## Pd2 Pt3 Zn2 (C2/m)
DFT-r2SCAN results
volume: 14.6 Å3/atom

## Cu1 S2 Y4 (Cmcm)
DFT-r2SCAN results
Cu-site Vzz: -4.12 ×10²¹ V/m²
ηQ(Cu): 0.26
abs(CQ) for Cu: 21.9 MHz
highest NQR transition frequency for Cu: 11.1 MHz
S-site Vzz: -0.24 ×10²¹ V/m²
ηQ(S): 0.59

## Cu4 Pd1 Ti1 (F4̄3m)
DFT-r2SCAN results
optical absorption per unit volume of a small spherical particle in water between 400 and 700 nm: 11 μm²/μm³
optical absorption per unit volume of a small spherical particle in water between 700 and 1350 nm: 5.2 μm²/μm³

## Ca2 N1 P1 Sr1 (P4/mmm)
r2SCAN shifted to the HSE06 gap results
calculated absorption onset relative to the band gap: 0.10 eV
direct-transition absorption onset at α = 10 × 10⁴ cm⁻¹: 2.59 eV
absorption coefficient at 589 nm from direct transitions: 3.3 per μm
ideal solar cell efficiency for a 0.5 μm thick absorber with direct absorption only: 27.9 %